Relaxed structures from a DFT study of Be on Ga's site at the As core of the Frank partial of vacancy type in GaAs (F-43m)

They can include metastable forms and reference structures, such as a clean host or a free molecule. Learned potentials proposed many of the starting structures, and made any amorphous part.

The defect in the dipole's cell (As308BeGa307, net moment 1 μB), relaxed in r2SCAN:
616
Lattice="21.3215 -21.2769 -1.8854 20.0624 21.2769 1.9412 0 0 16.0337" pbc="T T T"
Ga 26.305 -11.045 0.033
As 26.301 -8.584 0.034
Ga 28.547 -7.613 0.005
As 33.073 -7.442 0.028
Ga 7.868 -6.632 0.048
Ga 35.276 -6.249 0.049
As 28.517 -5.203 0.02
Ga 24.012 -4.54 0.04
As 7.916 -4.162 0.039
Ga 30.557 -3.873 0.03
As 35.282 -3.723 0.049
Ga 10.277 -3.604 -0.027
Ga 3.355 -2.948 0.035
As 24.098 -2.104 0.039
Ga 29.542 -1.692 0.033
Ga 26.363 -1.221 0.021
As 19.116 -18.332 0.095
Ga 21.507 -17.571 0.101
As 21.599 -15.108 0.078
Ga 23.962 -14.336 0.069
Ga 16.954 -14.091 0.079
As 23.983 -11.872 0.053
As 17.007 -11.624 0.072
Ga 19.355 -10.939 0.066
Ga 12.434 -10.395 0.08
As 19.383 -8.487 0.064
As 12.448 -7.939 0.093
Ga 21.707 -7.747 0.053
Ga 14.812 -7.365 0.065
As 21.709 -5.3 0.054
As 14.838 -4.927 0.072
Ga 17.186 -4.307 0.072
Ga 37.64 -2.84 0.056
As 17.232 -1.886 0.097
Ga 19.549 -1.158 0.073
Ga 12.682 -0.551 0.128
As 3.5 -0.464 0.05
As 37.713 -0.344 0.051
Ga 14.913 2.141 0.242
As 12.564 1.771 0.962
Ga 9.499 7.562 1.788
As 7.387 6.173 1.942
As 14.095 7.662 1.921
As 9.547 10.026 1.873
As 16.31 11.036 1.948
Ga 11.69 11.346 1.909
As 27.495 -11.795 2.044
Ga 29.705 -10.623 2.016
As 29.772 -8.156 2.027
Ga 25.16 -7.765 2.04
Ga 31.896 -6.768 2.034
As 25.155 -5.313 2.041
Ga 27.414 -4.383 2.024
As 31.891 -4.258 2.036
As 4.509 -3.827 2.036
Ga 6.897 -3.152 2.041
Ga 34.057 -2.921 2.046
As 27.727 -1.95 2.028
Ga 22.991 -1.242 2.049
As 7.181 -0.641 2.039
As 34.068 -0.294 2.041
Ga 4.821 0.327 2.028
Ga 31.875 1.001 2.03
As 22.981 1.186 2.045
Ga 25.292 1.958 2.032
As 4.995 2.824 2.02
As 32.16 3.484 2.022
Ga 34.546 4.04 2.025
As 25.299 4.366 2.023
Ga 27.646 4.932 2.021
Ga 20.817 5.313 2.029
As 34.658 6.527 2.014
As 27.729 7.365 2.006
As 20.853 7.752 1.989
Ga 30.108 7.868 2.009
Ga 23.166 8.487 1.995
Ga 16.337 8.594 1.962
As 30.129 10.326 2.001
As 23.193 10.931 1.982
Ga 25.532 11.611 1.99
Ga 18.615 11.875 1.964
As 25.566 14.059 1.98
As 18.64 14.332 1.955
Ga 20.979 15.113 1.967
As 21.046 17.573 1.961
As 22.701 -18.398 2.109
Ga 17.945 -17.48 2.096
As 25.15 -15.145 2.075
As 18.071 -15.001 2.083
Ga 20.434 -14.269 2.08
Ga 27.507 -14.302 2.051
As 20.487 -11.805 2.07
As 13.552 -11.329 2.072
Ga 22.826 -11.04 2.058
Ga 15.903 -10.704 2.075
As 22.848 -8.581 2.054
As 15.924 -8.251 2.076
As 8.962 -7.563 2.056
Ga 18.272 -7.609 2.069
Ga 11.31 -6.955 2.066
As 18.292 -5.17 2.074
As 11.323 -4.47 2.072
Ga 20.608 -4.444 2.061
Ga 13.724 -4.075 2.082
As 20.681 -2.006 2.064
As 13.687 -1.674 2.106
Ga 16.068 -1.049 2.093
Ga 38.955 0.466 2.053
As 16.229 1.343 2.111
Ga 18.501 2.111 2.069
Ga 7.42 3.587 2.067
As 18.525 4.539 2.052
Ga 13.943 5.269 2.14
As 11.556 4.685 2.62
As 12.646 1.624 3.528
As 10.865 6.878 3.668
Ga 12.904 8.293 3.899
As 12.895 10.729 3.919
Ga 15.133 11.787 3.948
As 15.151 14.265 3.941
As 17.505 17.611 3.949
Ga 26.292 -11.043 4.045
As 26.292 -8.58 4.046
As 12.451 -7.933 4.045
Ga 28.523 -7.579 4.024
As 33.078 -7.446 4.036
As 28.503 -5.18 4.036
Ga 24.017 -4.541 4.049
Ga 30.556 -3.871 4.039
As 35.283 -3.721 4.048
Ga 3.356 -2.95 4.031
Ga 29.542 -1.69 4.018
Ga 26.368 -1.225 4.045
As 3.503 -0.468 4.004
Ga 1.167 0.407 3.999
As 30.534 0.507 4.04
Ga 35.362 0.526 4.038
As 26.395 1.156 4.046
Ga 14.987 2.142 4.034
As 8.709 2.643 4.04
As 35.623 3.058 4.034
Ga 3.781 3.652 4.008
As 28.737 4.123 4.044
As 21.91 4.461 4.039
Ga 31.126 4.485 4.039
Ga 24.219 5.198 4.043
As 31.216 6.943 4.019
Ga 33.58 7.488 4.021
As 24.275 7.628 4.001
As 17.455 7.799 3.98
Ga 26.615 8.281 3.988
Ga 19.748 8.599 3.992
As 26.646 10.715 3.988
As 19.757 11.047 3.973
Ga 29.02 11.254 4.001
Ga 22.082 11.807 3.982
As 22.125 14.263 3.973
Ga 24.478 14.977 3.985
Ga 17.469 15.142 3.955
Ga 19.874 18.41 3.959
As 19.972 20.887 3.952
As 19.116 -18.333 4.104
Ga 21.507 -17.576 4.109
As 21.594 -15.112 4.087
Ga 23.955 -14.34 4.074
Ga 16.951 -14.096 4.084
As 23.974 -11.873 4.064
As 17.006 -11.629 4.077
Ga 19.354 -10.941 4.074
Ga 12.44 -10.387 4.061
As 19.384 -8.49 4.071
Ga 21.709 -7.749 4.061
Ga 14.813 -7.359 4.087
Ga 7.859 -6.639 4.06
Ga 35.278 -6.247 4.054
As 21.713 -5.302 4.062
As 14.836 -4.919 4.096
Ga 17.186 -4.31 4.081
As 7.9 -4.17 4.062
Ga 37.641 -2.837 4.063
As 24.103 -2.106 4.053
As 17.234 -1.889 4.074
Ga 19.551 -1.156 4.061
As 37.712 -0.341 4.055
As 19.552 1.275 4.092
Ga 21.854 2.027 4.051
As 15.145 4.534 4.102
Ga 17.413 5.368 4.051
Ga 10.265 -3.639 4.177
Ga 12.678 -0.704 4.152
Ga 8.265 0.171 4.153
Be 11.025 3.152 4.182
As 10.338 -1.225 4.818
Ga 28.611 1.833 4.8
Ga 9.643 7.325 5.827
As 9.616 9.886 5.834
Ga 29.731 -10.658 5.949
As 7.415 6.135 5.917
As 14.044 7.613 5.936
Ga 11.684 11.334 5.916
Ga 27.52 -14.327 6.036
As 27.508 -11.812 6.033
As 29.78 -8.18 6.003
Ga 31.894 -6.77 6.035
Ga 27.414 -4.376 6.046
As 31.891 -4.256 6.045
As 4.464 -3.853 6.043
As 27.745 -1.946 6.046
As 34.128 -0.325 6.05
Ga 4.668 0.344 6.033
Ga 31.935 0.88 6.041
Ga 25.22 1.918 6.04
As 5.008 2.821 6.006
As 32.157 3.42 6.031
Ga 7.469 3.578 5.974
Ga 34.531 4.03 6.036
As 25.34 4.347 6.029
Ga 27.672 5.066 6.026
Ga 20.804 5.303 6.043
As 34.655 6.519 6.028
As 27.714 7.463 6.013
As 20.86 7.744 5.998
Ga 30.11 7.888 6.017
Ga 23.172 8.487 6.004
Ga 16.291 8.563 5.973
As 30.136 10.341 6.009
As 23.191 10.928 5.99
As 16.301 11.017 5.958
Ga 25.535 11.588 5.998
Ga 18.607 11.866 5.973
As 25.563 14.041 5.992
As 18.636 14.326 5.963
Ga 20.976 15.109 5.973
As 21.046 17.57 5.964
As 22.71 -18.4 6.114
Ga 17.943 -17.479 6.104
As 25.156 -15.148 6.074
As 18.068 -14.999 6.092
Ga 20.431 -14.269 6.087
As 20.485 -11.804 6.079
As 13.541 -11.308 6.079
Ga 22.822 -11.038 6.067
Ga 15.901 -10.719 6.081
As 22.846 -8.579 6.065
As 15.925 -8.273 6.079
Ga 25.158 -7.761 6.051
As 8.973 -7.574 6.064
Ga 18.271 -7.619 6.077
Ga 11.358 -7.096 6.077
As 25.155 -5.309 6.054
As 18.29 -5.182 6.079
As 11.408 -4.669 6.08
Ga 20.605 -4.452 6.068
Ga 13.738 -4.004 6.101
Ga 6.829 -3.177 6.055
Ga 34.072 -2.939 6.054
As 20.658 -2.017 6.069
As 13.84 -1.554 6.135
Ga 22.972 -1.253 6.056
Ga 16.192 -1.022 6.101
As 6.912 -0.657 6.054
Ga 38.963 0.463 6.061
As 22.939 1.174 6.051
As 16.044 1.382 6.121
Ga 18.383 2.125 6.08
As 11.687 4.15 6.134
As 18.499 4.55 6.069
Ga 13.903 5.186 6.085
As 10.33 -1.223 7.343
Ga 28.611 1.835 7.274
As 10.891 6.789 7.803
Ga 12.832 8.284 7.91
As 12.896 10.727 7.924
As 15.152 14.272 7.949
Ga 26.304 -11.045 8.039
As 26.301 -8.584 8.048
Ga 28.547 -7.613 8.024
As 33.074 -7.442 8.046
As 28.516 -5.203 8.041
Ga 10.266 -3.649 7.985
Ga 3.354 -2.954 8.049
Ga 26.365 -1.22 8.039
Ga 8.254 0.125 7.978
Ga 1.164 0.406 8.037
As 30.533 0.507 8.039
As 26.396 1.16 8.035
As 35.623 3.055 8.04
Ga 3.797 3.652 7.998
As 28.736 4.129 8.014
As 21.918 4.458 8.041
Ga 31.126 4.486 8.02
Ga 24.224 5.197 8.016
As 31.215 6.945 8.02
Ga 33.576 7.502 8.026
As 24.272 7.626 8.014
As 17.451 7.796 7.983
Ga 26.612 8.276 8.034
Ga 19.747 8.591 7.994
As 26.641 10.708 8.014
As 19.752 11.039 7.98
Ga 29.013 11.248 8.012
Ga 15.129 11.792 7.953
Ga 22.075 11.797 7.991
As 22.11 14.251 7.981
Ga 24.458 14.957 7.989
Ga 17.471 15.146 7.963
As 17.509 17.616 7.956
Ga 19.882 18.414 7.966
As 19.997 20.891 7.958
As 19.116 -18.332 8.109
Ga 21.507 -17.572 8.11
As 21.596 -15.109 8.09
Ga 23.958 -14.336 8.075
Ga 16.953 -14.092 8.096
As 23.981 -11.871 8.066
As 17.006 -11.625 8.09
Ga 19.354 -10.94 8.084
Ga 12.433 -10.4 8.097
As 19.383 -8.489 8.082
As 12.447 -7.944 8.109
Ga 21.707 -7.748 8.071
Ga 14.814 -7.381 8.079
Ga 7.861 -6.645 8.062
Ga 35.277 -6.248 8.067
As 21.71 -5.302 8.072
As 14.844 -4.946 8.08
Ga 24.013 -4.54 8.059
Ga 17.191 -4.322 8.087
As 7.901 -4.178 8.052
Ga 30.557 -3.874 8.052
As 35.283 -3.722 8.066
Ga 37.641 -2.84 8.073
As 24.101 -2.104 8.057
As 17.245 -1.901 8.108
Ga 29.543 -1.692 8.053
Ga 19.561 -1.163 8.087
Ga 12.633 -0.698 8.109
As 3.497 -0.47 8.06
As 37.713 -0.343 8.067
Ga 35.362 0.524 8.063
As 19.56 1.268 8.053
Ga 21.861 2.024 8.056
As 8.563 2.652 8.063
As 15.071 4.554 8.117
Ga 17.371 5.367 8.07
Ga 14.998 2.164 8.217
Ga 10.948 3.471 8.342
As 12.651 1.643 8.937
Ga 9.546 7.516 9.703
As 7.404 6.159 9.93
As 14.093 7.692 9.919
As 9.561 9.999 9.864
Ga 11.688 11.344 9.92
Ga 27.499 -14.304 10.034
As 27.494 -11.799 10.047
Ga 29.714 -10.649 10.01
As 29.777 -8.175 10.039
Ga 27.414 -4.383 10.044
As 27.725 -1.951 10.048
Ga 4.804 0.312 10.044
Ga 31.875 1.001 10.048
As 4.987 2.813 10.026
As 32.16 3.483 10.04
Ga 7.4 3.586 10.04
Ga 34.545 4.04 10.042
As 25.299 4.365 10.041
Ga 27.646 4.931 10.038
Ga 20.816 5.312 10.04
As 34.657 6.526 10.031
As 27.727 7.364 10.023
As 20.848 7.75 10.011
Ga 30.106 7.868 10.026
Ga 23.163 8.484 10.015
Ga 16.34 8.599 9.983
As 30.127 10.325 10.018
As 23.188 10.926 10
As 16.313 11.041 9.964
Ga 25.528 11.604 10.007
Ga 18.617 11.877 9.981
As 25.559 14.05 9.997
As 18.64 14.333 9.971
Ga 20.979 15.111 9.984
As 21.045 17.571 9.977
As 22.692 -18.4 10.12
Ga 17.946 -17.481 10.112
As 25.144 -15.145 10.079
As 18.072 -15.001 10.1
Ga 20.435 -14.27 10.096
As 20.488 -11.806 10.087
As 13.552 -11.329 10.091
Ga 22.827 -11.041 10.073
Ga 15.903 -10.706 10.094
As 22.847 -8.582 10.072
As 15.924 -8.253 10.096
Ga 25.16 -7.767 10.056
As 8.958 -7.566 10.075
Ga 18.273 -7.613 10.088
Ga 11.308 -6.966 10.085
Ga 31.897 -6.777 10.053
As 25.155 -5.314 10.059
As 18.294 -5.175 10.093
As 11.319 -4.481 10.092
Ga 20.61 -4.446 10.079
As 31.892 -4.265 10.056
Ga 13.725 -4.116 10.089
As 4.495 -3.842 10.054
Ga 6.881 -3.191 10.066
Ga 34.058 -2.924 10.064
As 20.684 -2.008 10.082
As 13.701 -1.712 10.102
Ga 22.993 -1.243 10.066
Ga 16.083 -1.069 10.095
As 7.147 -0.69 10.069
As 34.068 -0.295 10.059
Ga 38.954 0.465 10.07
As 22.982 1.185 10.063
As 16.243 1.327 10.108
Ga 25.292 1.959 10.05
Ga 18.518 2.111 10.076
As 18.52 4.539 10.055
Ga 13.973 5.303 10.15
As 11.559 4.75 10.533
As 12.713 1.548 11.428
As 10.835 6.901 11.661
Ga 12.902 8.284 11.912
As 12.892 10.721 11.933
Ga 28.528 -7.59 12.036
Ga 29.54 -1.691 12.034
As 3.497 -0.473 12.025
Ga 1.162 0.404 12.017
Ga 15.044 2.147 12.043
Ga 3.766 3.655 12.013
As 31.215 6.943 12.036
Ga 33.58 7.487 12.039
As 24.274 7.627 12.019
As 17.444 7.795 12.005
Ga 26.614 8.279 12.006
Ga 19.74 8.596 12.016
As 26.644 10.712 12.005
As 19.751 11.043 11.992
Ga 29.018 11.251 12.019
Ga 15.132 11.782 11.965
Ga 22.077 11.8 12.001
As 15.15 14.26 11.958
As 22.118 14.256 11.991
Ga 24.469 14.965 12.003
Ga 17.468 15.138 11.973
As 17.504 17.608 11.966
Ga 19.873 18.408 11.976
As 19.971 20.885 11.967
As 19.117 -18.333 12.121
Ga 21.507 -17.575 12.127
As 21.597 -15.112 12.102
Ga 23.959 -14.34 12.09
Ga 16.952 -14.096 12.103
As 23.976 -11.875 12.079
As 17.007 -11.629 12.096
Ga 26.295 -11.047 12.056
Ga 19.355 -10.942 12.092
Ga 12.44 -10.386 12.08
As 26.294 -8.584 12.06
As 19.384 -8.49 12.09
As 12.45 -7.931 12.066
Ga 21.709 -7.75 12.079
As 33.079 -7.46 12.056
Ga 14.813 -7.356 12.107
Ga 7.86 -6.64 12.083
Ga 35.278 -6.254 12.072
As 21.712 -5.303 12.081
As 28.507 -5.188 12.05
As 14.833 -4.915 12.121
Ga 24.015 -4.542 12.067
Ga 17.185 -4.311 12.097
As 7.899 -4.169 12.092
Ga 30.556 -3.872 12.056
As 35.283 -3.726 12.065
Ga 3.351 -2.957 12.05
Ga 37.64 -2.84 12.08
As 24.1 -2.107 12.072
As 17.235 -1.889 12.089
Ga 19.552 -1.154 12.075
Ga 26.365 -1.226 12.063
Ga 12.69 -0.773 12.148
As 37.712 -0.343 12.072
As 30.534 0.506 12.057
Ga 35.362 0.526 12.055
As 26.393 1.156 12.064
As 19.545 1.277 12.111
Ga 21.85 2.027 12.067
As 8.548 2.613 12.081
As 35.624 3.057 12.05
As 28.736 4.122 12.061
As 15.16 4.537 12.102
As 21.904 4.46 12.053
Ga 31.125 4.485 12.056
Ga 24.215 5.197 12.059
Ga 17.428 5.365 12.065
Ga 10.264 -3.64 12.199
Ga 8.241 0.11 12.173
Ga 10.995 3.173 12.299
As 10.344 -1.217 12.838
Ga 28.61 1.832 12.817
Ga 9.576 7.316 13.816
As 9.612 9.87 13.846
As 7.362 6.144 13.922
Ga 11.692 11.317 13.939
Ga 29.729 -10.67 13.974
As 29.783 -8.189 14.018
As 4.956 2.823 14.024
As 32.158 3.42 14.048
As 25.337 4.348 14.046
Ga 27.669 5.066 14.043
As 34.656 6.519 14.045
As 13.993 7.539 13.953
As 27.714 7.463 14.03
As 20.86 7.742 14.016
Ga 30.111 7.888 14.034
Ga 16.25 8.528 13.997
Ga 23.172 8.487 14.022
As 30.136 10.341 14.027
As 23.191 10.927 14.008
As 16.284 10.991 13.976
Ga 25.535 11.588 14.016
Ga 18.593 11.852 13.991
As 25.563 14.041 14.01
As 18.628 14.314 13.981
Ga 20.969 15.102 13.991
As 21.041 17.564 13.982
As 22.703 -18.398 14.137
Ga 17.945 -17.479 14.122
As 25.152 -15.145 14.097
As 18.071 -14.999 14.109
Ga 20.435 -14.269 14.106
Ga 27.513 -14.316 14.076
As 20.488 -11.805 14.096
As 27.502 -11.807 14.054
As 13.542 -11.307 14.097
Ga 22.826 -11.04 14.085
Ga 15.901 -10.716 14.1
As 22.848 -8.58 14.082
As 15.924 -8.267 14.1
Ga 25.16 -7.764 14.067
As 8.976 -7.57 14.084
Ga 18.269 -7.614 14.095
Ga 11.36 -7.084 14.098
Ga 31.896 -6.774 14.051
As 25.156 -5.311 14.07
As 18.287 -5.177 14.099
As 11.408 -4.655 14.106
Ga 20.602 -4.449 14.085
Ga 27.415 -4.379 14.059
As 31.892 -4.259 14.06
Ga 13.736 -3.98 14.125
As 4.468 -3.846 14.063
Ga 6.833 -3.163 14.088
Ga 34.073 -2.94 14.07
As 20.652 -2.013 14.088
As 27.743 -1.949 14.06
Ga 22.966 -1.252 14.073
Ga 16.191 -1.011 14.11
As 6.922 -0.634 14.111
As 34.128 -0.326 14.066
Ga 4.664 0.342 14.053
Ga 38.962 0.463 14.079
Ga 31.934 0.88 14.057
As 22.933 1.175 14.069
Ga 25.215 1.919 14.057
Ga 18.369 2.126 14.102
Ga 7.377 3.601 14.059
Ga 34.532 4.03 14.053
As 18.498 4.549 14.091
Ga 13.896 5.093 14.103
Ga 20.802 5.301 14.061
As 13.838 -1.526 14.173
As 16.028 1.392 14.162
As 12.117 3.433 14.416
Ga 28.61 1.834 15.291
As 10.377 -1.171 15.368
As 10.733 6.842 15.866
As 12.88 10.675 15.95
Ga 8.325 0.221 15.992
Ga 3.785 3.656 16.036
As 28.735 4.129 16.03
Ga 31.126 4.487 16.036
Ga 24.222 5.197 16.034
As 31.215 6.945 16.036
Ga 33.576 7.502 16.043
As 24.275 7.627 16.03
As 17.447 7.791 15.998
Ga 12.833 8.213 15.954
Ga 19.742 8.592 16.008
As 26.643 10.711 16.031
As 19.751 11.039 15.997
Ga 29.015 11.251 16.03
Ga 15.113 11.768 15.972
Ga 22.076 11.799 16.008
As 15.144 14.255 15.967
As 22.112 14.253 15.999
Ga 24.461 14.962 16.007
Ga 17.464 15.137 15.981
As 17.506 17.609 15.974
Ga 19.879 18.411 15.985
As 19.996 20.889 15.978
Ga 1.165 0.407 16.056
As 30.532 0.507 16.055
Ga 35.363 0.525 16.079
As 26.394 1.16 16.05
As 19.55 1.273 16.076
Ga 21.852 2.025 16.075
As 8.594 2.817 16.077
As 35.624 3.055 16.057
As 21.916 4.459 16.06
Ga 17.375 5.362 16.103
Ga 26.614 8.277 16.051
Ga 10.762 4.327 16.246
As 15.095 4.54 16.153
